non-crystalline InGaZnO4, reaction In-O + H2 → In-H + H-O of one molecule with one In-O bond, typical site, 2.26 Å In–O bond between the attacked In (bonded to 6 O) and the leaving O (bonded to 2 Zn and 2 In, at 90°, 99° and 132° to the bond), encounter complex before reaction; r2SCAN+rVV10 (remark: a learned potential made the glass); distance between the attacked In and the leaving O: 2.27 Å; In···H separation of the attacked centre and the guest molecule's attacking atom: 3.01 Å; attacking hydrogen–transferred hydrogen separation: 0.75 Å; distance of the transferred hydrogen atom from the leaving oxygen atom: 2.41 Å